Simulation summary

Q: What does r²SCAN give for a Si dangling bond (backed by three O) near the interface of SiO2 on the polar faces of 4H-SiC (4.6 Å into the amorphous SiO2 from interface 1, the Si face, (0001), of 4H-SiC against SiO2, total charge 0, reaction: Si-H + HF → Si-F + H2) (remark: one path at one site in one model; not checked against measurements)?
A: The initial-state energy relative to the isolated neutral passivated site and gas-phase HF is -0.31 eV, the energy of the transition state with respect to a lone neutral passivated site and a free HF molecule is 1.27 eV, the final-state energy minus the summed energies of the separate neutral passivated site and gas-phase HF molecule is -1.41 eV and the reaction energy from isolated reactants to isolated products is -1.45 eV.